DFT results

compound; case; theory; remark; result
junction of two bcc Mo(001) electrodes separated by O at 6.7 atoms per nm²; sequence from the lowest layer up, close-packed atomic rows parallel to each other; r2SCAN; "this method missed its lab check; an idealized interface; it has moments that may be an artifact"; work of separation at the weakest cut 4.02 J/m2
junction of two bcc W(110) electrodes separated by N at 12.3 atoms per nm²; sequence from the lowest layer up, close-packed atomic rows parallel to each other; RPBE; "the same calculation in r2SCAN missed its lab check; an idealized interface"; work of separation at the weakest cut 2.36 J/m2
the Σ5 (310)[001] symmetric tilt grain boundary in fcc Cu; -; PBEsol; not checked against measurements; work of separation, W_sep 2.97 J/m2